Simulation summary

compound & space group & functional & result \\
\hline
BaAu4Ge12 & Im-3 & r²SCAN & ε$_{2}$ at 3 eV excluding the intraband (Drude) term 20; ε$_{2}$ at 5 eV excluding the intraband (Drude) term 7.3 \\
intermetallic MoPd$_{7}$ & I4/mmm, tetragonal & r²SCAN & average net Bader charge per Mo atom 1.10 e; average net Bader charge per Pd atom -0.16 e \\
intermetallic Fe$_{3}$Co & R$\bar{3}$m, rhombohedral & r²SCAN & volume 11.5 Å^3/atom \\
Cs$_{2}$CaTa$_{6}$Cl$_{18}$ (cesium calcium tantalum chloride) & R$\bar{3}$, rhombohedral & r²SCAN shifted to the HSE06 gap & calculated absorption edge offset above E$_{g}$ 0.01 eV; direct absorption edge (α = 10 μm⁻¹) 2.02 eV; direct-transition absorption coefficient α(589 nm) 43 per μm; ideal PCE at 0.5 μm absorber thickness (direct transitions only) 11.6 % \\
CaLa2Pt4Ge3 & P-4m2 & r²SCAN & optical absorption per unit volume of a small spherical particle in water between 400 and 700 nm 17 μm²/μm³; optical absorption per unit volume of a small spherical particle in water between 700 and 1350 nm 8.6 μm²/μm³ \\
intermetallic Ce$_{3}$Sn$_{7}$ & Cmmm, orthorhombic & r²SCAN & DOS(E$_{F}$) 0.58 per eV per atom \\
GdCuGe (gadolinium copper germanide) & P6$_{3}$/mmc, hexagonal & r²SCAN & electric field gradient V$_{zz}$ at Gd -2.24 ×10²¹ V/m²; EFG asymmetry parameter η at the Gd site 0.00; magnitude of e²qQ/h at the Gd site 68.8 MHz; frequency of the uppermost Gd NQR line 34.4 MHz; electric field gradient V$_{zz}$ at Cu 7.49 ×10²¹ V/m²; EFG asymmetry parameter η at the Cu site 0.00 \\
Ag$_{4}$Au$_{8}$Si (silver gold silicide) & Pmm2, orthorhombic & r²SCAN & enthalpy of formation -0.01 eV/atom \\
K$_{4}$Ce$_{3}$PuSe$_{8}$ (potassium cerium plutonium selenide) & R$\bar{3}$m, rhombohedral & r²SCAN+rVV10 shifted to the HSE06 gap & ordinary index n$_{o}$ at 589 nm (E ⊥ c) 2.20; RI at 589 nm (along c) 2.05 \\
NiCuIn4 & P4/mmm & r²SCAN & shear modulus G 38.6 GPa; Young's modulus 100 GPa; Poisson's ratio 0.30; crystal density 8.01 g/cm^3; bulk modulus under hydrostatic loading 82.1 GPa; universal anisotropy index A^U 0.01 \\
Cs$_{2}$Rb$_{3}$AgCl$_{6}$ (cesium rubidium silver chloride) & C2/m, monoclinic & r²SCAN+rVV10 & occupation n_5p per Cs atom 6.0; mean energy of the filled cesium 5p states measured from the valence band edge -6.92 eV; occupation n_4p per Rb atom 6.0; mean energy of the filled rubidium 4p states measured from the valence band edge -9.45 eV; occupation n_4d per Ag atom 9.9; mean energy of the filled silver 4d states measured from the valence band edge -1.49 eV \\
CaFeInO$_{4}$ (calcium iron indium oxide) & Cmcm, orthorhombic & r²SCAN+U & Curie-Weiss temperature θ$_{CW}$ -20 K \\
intermetallic CaAu$_{2}$Ga$_{2}$ & I4/mmm, tetragonal & r²SCAN & average interband dielectric loss factor ε″ over the 800–2500 nm band 28 \\
Ba4 Ge1 Si1 & R$\bar{3}$m, rhombohedral & r²SCAN & electric field gradient V$_{zz}$ at Ge 0.111 ×10²¹ V/m²; EFG asymmetry parameter η at the Ge site 0.00; magnitude of e²qQ/h at the Ge site 0.525 MHz; frequency of the uppermost Ge NQR line 0.088 MHz; electric field gradient V$_{zz}$ at Si -0.038 ×10²¹ V/m²; EFG asymmetry parameter η at the Si site 0.00 \\
K$_{2}$ThP$_{2}$ (potassium thorium phosphide) & P$\bar{3}$m1, trigonal & r²SCAN+rVV10 & formation energy relative to the convex hull 61 meV atom⁻¹; atomization energy per atom 3.96 eV/atom; crystal density 4.20 g/cm^3; formation energy per atom including spin-orbit coupling -0.898 eV/atom \\
TiSnSe$_{4}$ (titanium tin selenide) & C2/m, monoclinic & r²SCAN+rVV10 & elastic stiffness C11 33.6 GPa; elastic stiffness C12 28.9 GPa; elastic stiffness C13 26.2 GPa; elastic stiffness C22 97.7 GPa; elastic stiffness C23 24.8 GPa; elastic stiffness C33 81.1 GPa \\